First-principles data

Task: estimate the r²SCAN result for Co3H3Ni4 (R-3m).
Answer: maximum local magnetic moment 1.65 μ_B, saturation magnetization 0.62 T, unsigned degree of spin polarisation at E_F 61 % and magnetic energy difference ΔE = E_other − E_FM (lowest-energy other order) -5 meV per magnetic atom